Task: estimate the Boltzmann equation in PET-MAD, on a structure that the potential relaxed and DFT didn't result for Mg2 N3 Sb1 (space group C2/m) (temperature: 300).
Answer: share of the heat-carrying phonons' scattering that is by four-phonon collisions at 300 K by the Boltzmann equation in a learned potential 3.5 %, free path beyond which half of the heat is carried at 300 K by the Boltzmann equation in a learned potential 66.2 nm, lattice thermal conductivity along a at 300 K by the Boltzmann equation in a learned potential 14.70 W/(m K), lattice thermal conductivity along b at 300 K by the Boltzmann equation in a learned potential 13.64 W/(m K) and lattice thermal conductivity along c at 300 K by the Boltzmann equation in a learned potential 12.90 W/(m K)

Task: estimate the Boltzmann equation in PET-MAD, on a structure that the potential relaxed and DFT didn't result for In3 P5 Sn1 Zn1 (space group C222) (temperature: 300).
Answer: share of the heat-carrying phonons' scattering that is by four-phonon collisions at 300 K by the Boltzmann equation in a learned potential 22.8 %, free path beyond which half of the heat is carried at 300 K by the Boltzmann equation in a learned potential 365.3 nm, lattice thermal conductivity along a at 300 K by the Boltzmann equation in a learned potential 25.56 W/(m K), lattice thermal conductivity along b at 300 K by the Boltzmann equation in a learned potential 29.14 W/(m K) and lattice thermal conductivity along c at 300 K by the Boltzmann equation in a learned potential 31.07 W/(m K)